Calculated properties

Calculations on interstitial Ti in α-As2Te3 (C2/m) with DD-RSH-CAM (remark: this charge state isn't settled) yield a nearest-neighbour Ti–Te distance, charge state +4 of 2.62 angstrom, a nearest-neighbour Ti–Te distance, charge state +3 of 2.62 angstrom, a nearest-neighbour Ti–As distance, charge state 0 of 2.62 angstrom and a nearest-neighbour Ti–As distance, charge state -4 of 2.60 angstrom.

Calculations on Ti(NMe2)4 adsorbed on Si(111), with one H on each top Si atom (molecular adsorption, coverage 0.87 nm⁻²) with ωB97M-V//r²SCAN+rVV10 (remark: not checked against measurements) yield an adsorption energy E_ads (negative = exothermic) of -0.66 eV.